DFT results

[r2SCAN] HfNbNiGe2 (space group C2/m, No. 12): lattice constant a = 9.647 Å, lattice constant b = 3.898 Å, lattice constant c = 9.458 Å
[r2SCAN] ZrTi5 (space group P-62m), (10-10) surface, 13.3 Å film: mean distance to the nearest neighbour = 2.863 Å, distance between the film's outermost nuclei = 11.80 Å, shortest distance between two atoms = 2.812 Å
[LDA] AlB2-type MgB2 (space group P6/mmm), Bi substituting for Mg, 1 in 8: substitution energy = 3.59 eV
[LDA] barium disilicide (BaSi2) (space group P4332, No. 212), Al_Si center, 1-in-32 replacement (remark: doubtful: it includes the strain energy of another functional's geometry): substitution energy = 0.45 eV